formula & system & method & remark & Hf 4f7/2 binding energy (referenced to the vacuum level of the adsorbate-free surface, calibrated to one measured line) [eV] \\
\hline
surface-hydroxylated m-HfO$_{2}$($\bar{1}$11) (2.3 OH_t and 2.3 OH_br per nm²) & Hf atom (bonded to 4 N and C, and to 2 O of the surface) of intact adsorbed Hf(NEtMe)4, adsorbate coverage of 0.76 per nm² & PBEsol ΔSCF on r²SCAN+rVV10 geometries & its lab check passed, but had no case like this; its calibration, in a metal, may not carry over; less sure for a transition metal in a compound & 20.56 \\